formula  symmetry  system  theory  remark  result
methylated a-SiO2 (SiOCH model) with 2.8 Si-CH3 and 1.4 OH per nm²  -  reaction [C2H3O2]* + MoCl5 → Cl* + [C2H3O2]MoCl4 at a full inhibitor layer of acetic acid (bound by AcOH + OH* → C2H3O2* + H2O; 0.7 per nm²), 1.45 nm² cell, gas at 10 Pa  transition-state theory on optB88-vdW//r2SCAN+rVV10  not checked against measurements; from a constrained structure, not a true saddle; one patch of a glass that a learned potential made; the slab may have a lower form; with estimated vibrations  Arrhenius activation energy of the reaction from the adsorbed state at 400 °C 1.10 eV; log10 of the forward rate constant from the adsorbed state (s⁻¹) at 400 °C 3.6; log k_b (base 10, backward reaction, s⁻¹) at 400 °C 6.0; lg of the reactive collision probability at the surface at 400 °C -9.2
4H-silicon carbide  -  copper substitutional on silicon (CuSi), on the hexagonal site of Si, net spin 3 μB at charge 0 and 2 μB at charge -1  hybrid DFT (HSE06)  -  (0/1-) level relative to the valence band maximum 1.24 eV; (0/1-) level's depth below the conduction band minimum 1.90 eV
amorphous InGaZnO4 quenched at 3 K/ps  -  O atom (neighbours Ga at 1.93 Å (which has 4 O), Zn at 1.93 Å (4 O), In at 2.10 Å (5 O), Zn at 2.34 Å (5 O); H at 2.04 Å; 1.78 Å from the defect) at an O vacancy holding one H (charge -1; as H on metal; the missing O was bonded to 1 In, 1 Ga and 2 Zn; nearest metals Ga at 1.2 Å, Ga at 1.7 Å, Ga at 2.8 Å, Zn at 3.0 Å and In at 3.3 Å)  LAK ΔSCF on r2SCAN geometries  not checked against measurements; a learned potential made the glass; it may ionize in a larger cell; metals trap two of the electrons, and in HSE06 such forms are almost never as stable as charge +1; without the cell's charged background, about 0.2 eV higher per unit of positive charge  ΔBE(O 1s) relative to the O mean in the defect-free film -0.80 eV
interstitial hydrogen in amorphous indium gallium zinc oxide (In:Ga:Zn = 1:3:2)  -  mean over O sites bonded to 2 In + 1 Ga + 1 Zn  DFT (r2SCAN)  a learned potential made the glass; not checked against measurements  energy offset from the mean O site, q = +1 0.11 eV
gas-phase dissociative electron attachment e⁻ + GeCl3(OPh) → GeCl3⁻ + OPh  -  -  ωB97M-V//ωB97X-D3(BJ)  not checked against measurements  minimum energy thermochemically required for the reaction at 0 K -1.06 eV
single gas-phase pair of neutral Ge and I atoms  -  lowest electronic state found, relative to the separate atoms  scalar-relativistic r2SCAN  not checked against measurements  interatomic potential at 2.2 Å -2.416 eV
CH3CHCH2(a) → CH3CHCH(a) + H(a) on the Si-terminated (10-12) face of TaSi2  -  -  optB88-vdW//rev-vdW-DF2  not checked against measurements  ΔE of reaction with adsorbates at infinite separation -0.14 eV
1T-hafnium disulphide  -  fluorine interstitial (F_i), with the pure elements as reservoirs  hybrid DFT (HSE06)  a lower state may be missing; not checked against measurements  E_form (E_F at midgap) -1.80 eV; favoured charge state with the Fermi energy at the middle of the band gap -1 e; energy of formation for net charge +1 with the electron chemical potential at the VBM -2.16 eV; energy of formation for net charge -1 with the electron chemical potential at the VBM -0.89 eV
Rh(111)-supported Ru3 cluster  -  lowest heaped or upright form  DFT (PBEsol)  -  shortest Ru-Ru bond length in the cluster 2.21 Å; d_min(Rh_surf) 2.40 Å; sum of the Bader charges of the cluster atoms 0.33 e; net Hirshfeld spin moment of the cluster 0.0 Bohr magnetons; E_adh (vs. isolated cluster at its as-adsorbed geometry, positive if bound) 8.79 eV
one Al atom on a substrate-free 1H-NbS2 single layer with an isolated S vacancy in the upper atomic plane of S  -  -  rev-vdW-DF2  the same calculation in r2SCAN+rVV10 missed its lab check  E_bind at the most favourable binding site, free-atom reference, positive when bound 3.54 eV; energy at the penetration transition state, referenced to the free atom -1.19 eV; ΔE at the most stable site vs. bulk Al -0.20 eV; transition-state energy of through-layer migration, bulk aluminum as reference 2.15 eV; energy change from an adatom on the pristine sheet to the most stable site 0.28 eV; transition-state energy for passing through the sheet, relative to an adatom on the pristine sheet 2.63 eV
the gas-phase ion-pair formation e⁻ + SnH2(tBu) → SnH(tBu)⁺ + H⁻ + e⁻  -  -  r2SCAN-D4//ωB97X-D3(BJ)  not checked against measurements  minimum energy thermochemically required for the reaction at 0 K 8.68 eV
Zr2Cu  C2/m, No. 12  r2SCAN structure, axes b < c < a  LAK + Boltzmann transport with a constant relaxation time  the same calculation in r2SCAN missed its lab check on Hall coefficients for a constant mean free path; the mean Hall coefficient's sign depends on the scattering that is assumed  ordinary Hall effect (OHE) coefficient averaged over orientations at 295 K (weak field, negative for electrons) -2.29 ×10⁻¹⁰ m³/C
BCl3 adsorbed on clean Si(100)-(2×2), primitive cell, buckled dimers  -  coverage 0.85 per nm², reacted: split into BCl2 (on Si) and Cl (on Si), 1 B-Cl bond opened  RPBE-D3//r2SCAN+rVV10  the same calculation in r2SCAN+rVV10 missed its lab check; other products may be lower  adsorption energy with surface reaction, referenced to the gas-phase molecule (exothermic negative) -2.07 eV
Te-doped monoclinic HfO2 (P21/c) with 6.25% of cation sites substituted  -  stress-free, one quasi-random Hf30Te2O64 cell  r2SCAN+rVV10  not checked against measurements  K_VRH 202 GPa; shear modulus (Voigt–Reuss–Hill average) 99 GPa
anatase TiO2 with 1 Be for Ti and 2 interstitial H in 8 formula units  -  lowest arrangement found, stress-free, space group P1  r2SCAN+rVV10  not checked against measurements  smallest unit cell dimension 3.659 Å; middle lattice parameter 3.825 Å; longest lattice parameter 9.622 Å; V/f.u. 33.65 Å³; max. displacement from ideal site 0.70 Å
second intermediate in the aqueous cleavage of the Si-Sb bond of SiH2(OH)-SbH2 (a cluster model of antimony-doped silicon) by OH⁻  -  3 further explicit waters, etchant at 1 mol/L, associative path; at this point: with the bond broken and a new group on the center  B3LYP-D4/C-PCM  -  Si–Sb distance to the leaving group 4.369 Å